Simulation summary

Compound; Space group; Functional; Result
tetragonal La2Pd3CuZn4; P-4m2, no. 115; r2SCAN; product of resistivity and electron mean free path along the least favourable axis 19.8 ×10⁻¹⁶ Ω m²
MoMn3Ga2C2; P3m1; r2SCAN; product of resistivity and electron mean free path along the least favourable axis 64.6 ×10⁻¹⁶ Ω m²
orthorhombic Gd2CoSn4; Amm2, no. 38; r2SCAN; product of resistivity and electron mean free path along the least favourable axis 56.0 ×10⁻¹⁶ Ω m²
Sc5Sb2; Cmcm; r2SCAN; "product of resistivity and electron mean free path along the least favourable axis 129 ×10⁻¹⁶ Ω m²; current spin polarisation P 1 %"
monoclinic Nb6VW2; C2/m, no. 12; r2SCAN; product of resistivity and electron mean free path along the least favourable axis 8.68 ×10⁻¹⁶ Ω m²
orthorhombic Fe7Co; Pmmm, no. 47; r2SCAN; "product of resistivity and electron mean free path along the least favourable axis 10.9 ×10⁻¹⁶ Ω m²; current spin polarisation P 55 %"
tetragonal ordered Fe2CoSn0.5Si0.5; P-4m2, no. 115; r2SCAN; "product of resistivity and electron mean free path along the least favourable axis 11.3 ×10⁻¹⁶ Ω m²; current spin polarisation P 82 %"
Fe3Al2; Fdd2; r2SCAN; "product of resistivity and electron mean free path along the least favourable axis 20.3 ×10⁻¹⁶ Ω m²; current spin polarisation P 65 %"